Crystal  Space group  System  Method  Remark  Result
monoclinic HfO2  P21/c  W on Hf's site next to interstitial H, net spin 1 μB at charge -2 and 0 μB at charge -3  r²SCAN + one-dimensional multiphonon theory with HSE06 coupling  such values missed their lab check badly, and real capture can be far faster  direct nonradiative multiphonon electron capture cross section at T = 300 K, initial charge state -2 3.8e-20 cm²
α-quartz silica  P3₂21  Al substitutional on Si adjacent to the F interstitial, total spin moment of 1 μB in the +1 charge state and 0 μB in the 0 charge state  HISS + one-dimensional multiphonon theory with HSE06 coupling  the same atoms are lower as another defect; from an extrapolated curve; such values missed their lab check badly, and real capture can be far faster  direct MPE hole capture cross section at 300 K (initial charge 0) 4.9e-16 cm²
BN  F-43m  Ni on B's site, net spin 2 μB at charge +1 and 3 μB at charge 0  HISS + one-dimensional multiphonon theory with HSE06 coupling  such values missed their lab check badly, and real capture can be far faster  direct MPE hole capture cross section at 300 K (initial charge 0) 1.3e-14 cm²
rutile titanium dioxide  P4₂/mnm  Os substitutional on Ti, total spin moment of 3 μB in the +1 charge state and 2 μB in the 0 charge state  DD-r²SCAN + one-dimensional multiphonon theory with HSE06 coupling  the carrier changes its orbital on the way; depends on the cell's size; from an extrapolated curve; other routes probably dominate; such values missed their lab check badly, and real capture can be far faster  direct nonradiative multiphonon electron capture cross section at T = 300 K, initial charge state +1 3.7e-15 cm²
InGaZnO4  P2/m  Zn on Ga's site next to a vacancy of Ga, with its cations ordered, net spin 2 μB at charge 0 and 1 μB at charge -1  HSE06 + one-dimensional multiphonon theory  the carrier changes its orbital on the way; one vibration describes it poorly; from an extrapolated curve; such values missed their lab check badly, and real capture can be far faster  direct MPE hole capture cross section at 300 K (initial charge -1) 1.6e-14 cm²; direct MPE hole capture cross section at 150 K (initial charge -1) 3.1e-14 cm²; direct MPE hole capture cross section at 450 K (initial charge -1) 1.1e-14 cm²; nonradiative hole capture coefficient at 300 K, direct multiphonon emission, for a centre initially in charge state -1 1.3e-07 cm³/s; local Arrhenius activation energy of the cross-section for capturing a hole at charge -1, near 300 K -0.03 eV
4H-silicon carbide  P6₃mc  antisite Si on the C sublattice adjacent to the F interstitial, C k-site, spin moment 1 μB at q = +2, 0 μB at q = +1, not the ground-state structure at q = +1 but a metastable one  DD-r²SCAN + one-dimensional multiphonon theory with HSE06 coupling  one charge is never the lowest (negative U); the carrier changes its orbital on the way; from an extrapolated curve; other routes probably dominate; such values missed their lab check badly, and real capture can be far faster  direct nonradiative multiphonon electron capture cross section at T = 300 K, initial charge state +2 6e-24 cm²
alpha-alumina  -  C substitutional on O adjacent to the H interstitial, total spin moment of 1 μB in the +2 charge state and 0 μB in the +1 charge state, with a metastable structure in the +2 charge state  HISS + one-dimensional multiphonon theory with HSE06 coupling  one charge is never the lowest (negative U); such values missed their lab check badly, and real capture can be far faster  direct MPE hole capture cross section at 300 K (initial charge +1) 6.1e-19 cm²
silicon  -  substitutional C impurity adjacent to the N interstitial, total spin moment of 1 μB in the 0 charge state and 0 μB in the -1 charge state  r²SCAN + one-dimensional multiphonon theory with HSE06 coupling  such values missed their lab check badly, and real capture can be far faster  direct nonradiative multiphonon electron capture cross section at T = 300 K, initial charge state 0 1.2e-14 cm²
bixbyite indium oxide  Ia-3  Ag substitutional on In, 6-coordinate In site, mean In–O bond length 2.19 Å, spin-only moments 1 μB (charge +1) and 0 μB (charge 0), charge +1 in a higher-lying local minimum  HSE06 + one-dimensional multiphonon theory  other routes probably dominate; depends on where the coupling is taken; such values missed their lab check badly, and real capture can be far faster  direct nonradiative multiphonon electron capture cross section at T = 300 K, initial charge state +1 4e-20 cm²; direct nonradiative multiphonon electron capture cross section at T = 150 K, initial charge state +1 1.1e-20 cm²; direct nonradiative multiphonon electron capture cross section at T = 450 K, initial charge state +1 1.4e-19 cm²; nonradiative electron capture coefficient at 300 K, direct multiphonon emission, for a center initially in charge state +1 1e-12 cm³/s; local Arrhenius activation energy of the electron-capture cross-section σn at about 300 K, trap charge +1 before capture 0.07 eV
zinc oxide  -  Pb substitutional on Zn, total spin moment of 0 μB in the +2 charge state and 1 μB in the +1 charge state  HSE06 + one-dimensional multiphonon theory  from an extrapolated curve; near or past the s-wave limit, so it only shows fast capture; such values missed their lab check badly, and real capture can be far faster  direct nonradiative multiphonon electron capture cross section at T = 300 K, initial charge state +2 2e-13 cm²; direct nonradiative multiphonon electron capture cross section at T = 150 K, initial charge state +2 2.2e-13 cm²; direct nonradiative multiphonon electron capture cross section at T = 450 K, initial charge state +2 2.3e-13 cm²; nonradiative electron capture coefficient at 300 K, direct multiphonon emission, for a center initially in charge state +2 4.6e-06 cm³/s; local Arrhenius activation energy of the electron-capture cross-section σn at about 300 K, trap charge +2 before capture 0.01 eV
rutile GeO2  P42/mnm  Co on Ge's site, net spin 1 μB at charge 0 and 0 μB at charge -1  HISS + one-dimensional multiphonon theory with HSE06 coupling  other routes probably dominate; depends on where the coupling is taken; such values missed their lab check badly, and real capture can be far faster  direct MPE hole capture cross section at 300 K (initial charge -1) 3.5e-15 cm²
zircon-type hafnium silicate  -  Sb substitutional on Hf, total spin moment of 0 μB in the +1 charge state and 1 μB in the 0 charge state  r²SCAN + one-dimensional multiphonon theory with HSE06 coupling  one charge is never the lowest (negative U); from an extrapolated curve; other routes probably dominate; such values missed their lab check badly, and real capture can be far faster  direct nonradiative multiphonon electron capture cross section at T = 300 K, initial charge state +1 9.8e-22 cm²
A-type lanthanum oxide  -  Sb substitutional on La, total spin moment of 0 μB in the +2 charge state and 1 μB in the +1 charge state, with a metastable structure in the +2 charge state  DD-r²SCAN + one-dimensional multiphonon theory with HSE06 coupling  one charge is never the lowest (negative U); the host also self-traps holes; depends on where the coupling is taken; such values missed their lab check badly, and real capture can be far faster  direct MPE hole capture cross section at 300 K (initial charge +1) 1.6e-18 cm²
gallium arsenide  -  F substitutional on As, total spin moment of 1 μB in the +1 charge state and 0 μB in the 0 charge state  HSE06 + one-dimensional multiphonon theory  one charge is never the lowest (negative U); it has rearranged away from the named sites; one vibration describes it poorly; such values missed their lab check badly, and real capture can be far faster  direct MPE hole capture cross section at 300 K (initial charge 0) 1.2e-16 cm²; direct MPE hole capture cross section at 150 K (initial charge 0) 2e-18 cm²; direct MPE hole capture cross section at 450 K (initial charge 0) 4.2e-16 cm²; nonradiative hole capture coefficient at 300 K, direct multiphonon emission, for a centre initially in charge state 0 1.9e-09 cm³/s; local Arrhenius activation energy of the cross-section for capturing a hole at charge 0, near 300 K 0.10 eV
β-gallium oxide  -  Mg substitutional on Ga adjacent to a Ga vacancy, 4-fold O-coordinated Ga site (mean distance 1.84 Å) and 6-fold O-coordinated Ga site (mean distance 2.00 Å), total magnetic moment 2 μB for q = -2 and 1 μB for q = -3, metastable configuration for q = -2  DD-r²SCAN + one-dimensional multiphonon theory with HSE06 coupling  the pair isn't bound at some charges; an unsure charge correction; the host also self-traps holes; its two charges lie on unlike sites; from an extrapolated curve; other routes probably dominate; such values missed their lab check badly, and real capture can be far faster  direct MPE hole capture cross section at 300 K (initial charge -3) 2.1e-16 cm²
monoclinic ZrO2  P21/c  N on O's site, on the O site with 3 Zr neighbours at a mean 2.09 Å, net spin 0 μB at charge +3 and 1 μB at charge +2, in a metastable form at charge +3  HISS + one-dimensional multiphonon theory with HSE06 coupling  one charge is never the lowest (negative U); a lower electronic state was found; the host also self-traps holes; the repulsion is overstated; such values missed their lab check badly, and real capture can be far faster  direct MPE hole capture cross section at 300 K (initial charge +2) 3.4e-19 cm²